Co(CO)2(NO)* dissociation into Co(CO)(NO)* and CO* on the Co/Si-terminated CoSi(100) surface by rev-vdW-DF2 -> Co-C distance in the transition state (breaking bond) 2.35 Å, magnitude of the transition state's imaginary frequency (rigid slab) 104 cm-1, net Bader charge on the adsorbate in the transition state -0.59 e, zero-point correction to the forward barrier -0.01 eV
reaction Co(CH2CHCH2)* → Co* + CH2CHCH2* on Si-terminated CoSi2(111) precovered with 16.1 Si per nm², 1.12 nm² surface supercell by rev-vdW-DF2 -> Co-C distance in the transition state (breaking bond) 2.57 Å, magnitude of the transition state's imaginary frequency (rigid slab) 64 cm-1, net Bader charge on the adsorbate in the transition state -0.68 e, zero-point correction to the forward barrier -0.04 eV
reaction Co(CH2CHCH2)* → Co* + CH2CHCH2* on Al/Co-terminated CoAl(110) by rev-vdW-DF2 (remark: the saddle has no imaginary mode on a rigid slab) -> Co-C distance in the transition state (breaking bond) 3.25 Å, net Bader charge on the adsorbate in the transition state -1.17 e, zero-point correction to the forward barrier -0.04 eV
reaction Co(EtCp)* → Co* + (EtCp)* on Co(0001) by rev-vdW-DF2 (remark: the saddle has no imaginary mode on a rigid slab) -> Co-C distance in the transition state (breaking bond) 2.71 Å, net Bader charge on the adsorbate in the transition state -0.47 e, zero-point correction to the forward barrier -0.11 eV